DFT results

formula	case	method	remark	¹¹⁵In C_Q [MHz]	ηQ
low-density amorphous InGaZnO4 (4.75 g/cm³)	In atom (with a share of the trapped electrons; neighbours O at 2.09, 2.13, 2.22 and 2.23 Å; nearest metal In at 2.72 Å; 3.64 Å from the defect) at interstitial H (charge -1; as a hydroxyl; nearest metals Ga at 2.4 Å, Zn at 2.6 Å, In at 2.8 Å, Zn at 3.3 Å and Zn at 3.4 Å)	r2SCAN	such values missed their lab check, which had only other elements; a learned potential made the glass; metals trap two of the electrons, and in HSE06 such forms are almost never as stable as charge +1; includes a lasting rearrangement of the glass; the sign means little, as η is near 1	262	0.99